Simulation summary

When tin substituting for phosphorus in Cd2GeSiP4 [I-4] (1/20 substitution) is calculated with DSH, the total spin magnetic moment of the cell is 1 μB and the largest atomic spin magnetic moment is 0.264 μB. We ran PBEsol on a (0001)-oriented surface of elemental ruthenium (Ru) [R-3m] (10.7 Å slab) and found that its E_surf is 2.9 J m-2. When CsReF6 [R-3] is calculated with r2SCAN, the largest atomic spin magnetic moment is 1.680 μB. We ran PBEsol on the (001) surface of AuSnSb [Pbca] (13.1 Å film) and found that its average DOS within approximately ±0.2 eV of the Fermi level is 0.306 states/eV per atom. We ran HSE06 on a (101)-oriented Sc2HfRu3 surface [P4/mmm] (9.1 Å slab) and found that its WF is 3.6 eV. When a neutral vacant platinum site in Zr6PtPd [Pm-3] (32-site supercell) is calculated with r2SCAN, the average displacement of first-nearest-neighbor atoms away from the defect site is 0.071 Å and the displacement d_max of the most displaced host atom is 0.072 Å. When the (110) surface of chalcopyrite CuBSe2 [I-42d] (9.3 Å film) is calculated with r2SCAN+D3(BJ)-ATM, the E_surf is 0.4 J m-2. We ran PBEsol on La4H11F [Cm] and found that its E_f is -0.9 eV atom⁻¹. We ran HSE06 on a (11-20)-oriented Na2SrO2 surface [P-3m1] (7.5 Å slab) and found that its E_surf is 0.9 J m-2. When gallium substituting for aluminum in Nb6PtAl [Pm-3] (1/4 substitution) is calculated with r2SCAN+SOC, the average DOS within approximately ±0.4 eV of the Fermi level is 1.111 states/eV per atom. When a sheet of Ti2PdS6 [P-1] (N = 2 layers) is calculated with rVV10, the ionization potential (IP) is 5.8 eV. When neutral interstitial boron in In3Sn [P4/mmm] (In-rich case, periodic cell with 32 atoms) is calculated with OFR2 (remark: doubtful: it includes the strain energy of another functional's geometry), the ΔEf is 1.8 eV. We ran rev-vdW-DF2 on LaCu3Ga4 [P4/mmm] and found that its average DOS within approximately ±0.4 eV of the Fermi level is 0.442 states/eV per atom. We ran r2SCAN0 on a neutral O vacancy in Mg2ZrO4 [Fd-3m] (28-atom cell) and found that its calculated largest eigenvalue gap in the neighborhood of the Fermi level is 3.464 eV and its calculated energy separation between the highest filled and lowest empty states is 3.391 eV. When a (010) film of Sc4FeGa (around 12 Å in thickness, indices relative to the ordered structure's axes, outermost Sc exchanged for Mg) is calculated with MS-PBEl, the WF is 3.5 eV. When a (100) film of HfGeTe (thickness ~10 Å, Sn replacing the outermost Ge atoms) is calculated with HSEsol+SOC (remark: doubtful), the average DOS within approximately ±0.2 eV of the Fermi level is 0.197 states/eV per atom.